amorphous InGaZnO4, Ga atom (with a share of the trapped electrons; neighbours O at 1.88, 1.90 and 1.92 Å; nearest metal Ga at 2.65 Å; 3.6 Å from the defect) at an O vacancy holding one H (charge -1; as H on metal; the missing O was bonded to 1 In and 2 Zn; nearest metals Zn at 1.9 Å, In at 2.2 Å, Zn at 2.4 Å, Ga at 3.0 Å and Zn at 3.5 Å) by HSE06 on r2SCAN geometries (remark: such values missed their lab check; a learned potential made the glass; metals trap two of the electrons, and in HSE06 such forms are almost never as stable as charge +1; the sign means little, as η is near 1) => nuclear quadrupole coupling constant C_Q of ⁷¹Ga -20.3 MHz, quadrupole asymmetry parameter η 0.99